{"compound": "SnPbSSe", "space_group": "R3m", "method": "r²SCAN", "remark": "doubtful: the gap is so narrow that the bands may be inverted", "direction-averaged hole mass m_h (harmonic mean) [m_e]": 0.118}
{"compound": "ordered Sn0.25Si0.25Ge0.5O2", "space_group": "P-1", "method": "PBEsol", "direction-averaged hole mass m_h (harmonic mean) [m_e]": 1.430}
{"compound": "TaNbS5", "space_group": "P1", "method": "PBE", "direction-averaged hole mass m_h (harmonic mean) [m_e]": 1.772}
{"compound": "BaPbTi2O6", "space_group": "P4/mmm", "method": "LDA", "remark": "doubtful", "direction-averaged hole mass m_h (harmonic mean) [m_e]": 1.046}
{"compound": "TlBr", "space_group": "Cmcm", "method": "PBE", "direction-averaged hole mass m_h (harmonic mean) [m_e]": 0.451, "experiment": "TlBr (cubic, Pm-3m): hole mass 0.7 m_e (polaron)"}
{"compound": "perovskite CsCdF3", "system": "+1.2% [001] uniaxial strain", "method": "PBE", "remark": "doubtful", "direction-averaged hole mass m_h (harmonic mean) [m_e]": 1.119}
{"compound": "Y3In2N5", "space_group": "R-3m", "method": "AM05", "direction-averaged hole mass m_h (harmonic mean) [m_e]": 0.593}
{"compound": "GdScO3", "space_group": "Pmm2", "method": "PBE", "remark": "doubtful", "direction-averaged hole mass m_h (harmonic mean) [m_e]": 1.107}
{"compound": "TlYS2", "space_group": "R-3m", "system": "fixed TlBiS2 cell", "method": "PBE", "direction-averaged hole mass m_h (harmonic mean) [m_e]": 0.355}
{"compound": "GaB2N2P", "space_group": "P3m1", "system": "at a pressure of 12 GPa", "method": "GLLB-SC", "direction-averaged hole mass m_h (harmonic mean) [m_e]": 0.373}
{"compound": "BaPbF4", "space_group": "P4/nmm", "method": "LAK", "remark": "doubtful", "direction-averaged hole mass m_h (harmonic mean) [m_e]": 5.319}
{"compound": "ordered W0.5Mo0.5Se2", "system": "two-dimensional crystal, fixed WMoS4 cell", "method": "PBEsol", "direction-averaged hole mass m_h (harmonic mean) [m_e]": 0.638}
{"compound": "HfSSe", "space_group": "R3m", "system": "+2% uniaxial strain along [1-100], other dimensions held", "method": "LDA", "remark": "doubtful: the gap is so narrow that the bands may be inverted", "direction-averaged hole mass m_h (harmonic mean) [m_e]": 0.324}
{"compound": "cristobalite-like GeSe2", "space_group": "I-42d", "method": "LDA", "direction-averaged hole mass m_h (harmonic mean) [m_e]": 0.382}
{"compound": "YSc2InN4", "space_group": "I-4m2", "method": "PBE", "direction-averaged hole mass m_h (harmonic mean) [m_e]": 0.404, "G_VRH [GPa]": 116.8, "polycrystalline Young's modulus (Hill) [GPa]": 286.0, "C11 [GPa]": 304.3, "C12 [GPa]": 105.1}
{"compound": "GaBNP", "space_group": "P-6m2", "system": "+1% biaxial strain in the (0001) plane, other dimensions held", "method": "PBE+D3(BJ)", "direction-averaged hole mass m_h (harmonic mean) [m_e]": 0.258, "strain energy [meV/atom]": 5.041, "average in-plane stress (tensile positive) [GPa]": 5.197}
{"compound": "ordered Hf0.5Ti0.5O2", "space_group": "I41md", "system": "+0.75% isotropic strain within the (001) plane", "method": "TPSS", "direction-averaged hole mass m_h (harmonic mean) [m_e]": 2.345, "strain energy [meV/atom]": 1.158, "average in-plane stress (tensile positive) [GPa]": 2.627}
{"compound": "GeSn2N4", "space_group": "Pm", "system": "at a pressure of 6 GPa", "method": "PBE", "remark": "doubtful", "direction-averaged hole mass m_h (harmonic mean) [m_e]": 1.861}
{"compound": "Bi2Sb4Te9", "system": "two-dimensional crystal", "method": "PBE", "direction-averaged hole mass m_h (harmonic mean) [m_e]": 0.528}
{"compound": "epsilon-Lu2S3", "system": "+1% [11-20] uniaxial strain", "method": "PBEsol", "direction-averaged hole mass m_h (harmonic mean) [m_e]": 0.480, "strain energy [meV/atom]": 0.479, "uniaxial tensile stress (negative in compression) [GPa]": 0.724}
{"compound": "ordered Mg0.5Zn0.5S0.75Se0.25", "space_group": "P3m1", "method": "BLYP+D3", "direction-averaged hole mass m_h (harmonic mean) [m_e]": 0.626}
{"compound": "ordered Si0.75Ge0.25O2", "space_group": "P2", "method": "PBEsol+U", "direction-averaged hole mass m_h (harmonic mean) [m_e]": 1.054}
{"compound": "MgMnTe2", "space_group": "Cm", "method": "PBEsol", "remark": "doubtful", "direction-averaged hole mass m_h (harmonic mean) [m_e]": 0.855}
{"compound": "Sr2HfTiO6", "space_group": "Pmm2", "system": "+3% biaxial strain in the (001) plane", "method": "PBE", "direction-averaged hole mass m_h (harmonic mean) [m_e]": 1.491}
{"compound": "ordered Ge0.125Si0.875C", "space_group": "P3m1", "method": "PBEsol", "direction-averaged hole mass m_h (harmonic mean) [m_e]": 0.617}
{"compound": "ordered Sc0.5In0.5N", "space_group": "R-3m", "method": "LDA", "direction-averaged hole mass m_h (harmonic mean) [m_e]": 0.397}
{"compound": "ScTaO4", "space_group": "P21", "system": "+4.5% isotropic strain within the (100) plane", "method": "PBE", "direction-averaged hole mass m_h (harmonic mean) [m_e]": 1.048}
{"compound": "WAs2O7", "space_group": "P21/c", "system": "+2.4% (010) biaxial strain, out-of-plane dimension fixed", "method": "PBE", "remark": "doubtful", "direction-averaged hole mass m_h (harmonic mean) [m_e]": 2.422}
{"compound": "PbZnTe2", "space_group": "P3m1", "method": "PBE", "direction-averaged hole mass m_h (harmonic mean) [m_e]": 0.479}
{"compound": "ordered W0.5Mo0.5S2", "space_group": "P-6m2", "method": "optB88-vdW", "direction-averaged hole mass m_h (harmonic mean) [m_e]": 0.727}
{"compound": "ordered In0.4Al0.6P0.4As0.6", "space_group": "R3m", "method": "RPBE", "direction-averaged hole mass m_h (harmonic mean) [m_e]": 0.219}
{"compound": "GaAlO3", "space_group": "Cm", "method": "PBE", "direction-averaged hole mass m_h (harmonic mean) [m_e]": 4.026}